formula, system, method, remark, "C 1s binding energy (referenced to the vacuum level of the adsorbate-free surface, calibrated to one measured line) [eV]"
amorphous HfO2 with 6.7 F per nm², "C atom (bonded to 2 H, C and Al; C-C 1.54 Å, C-Al 1.96 Å) of intact adsorbed AlEt3, coverage 0.84 per nm²", PBEsol ΔSCF on r2SCAN+rVV10 geometries, "its lab check passed, but had no case like this; one small patch, and a learned potential made the glass; the surface is metastable, as it has a lower form", 288.60
α-cristobalite SiO2(101) with 4.9 single silanols per nm², "C atom (in a molecule with no bond to the surface; bonded to N and 3 C) of intact adsorbed tBuNH2, coverage 0.61 per nm²", r2SCAN ΔSCF on r2SCAN+rVV10 geometries, "its lab check passed, but had no case like this", 291.64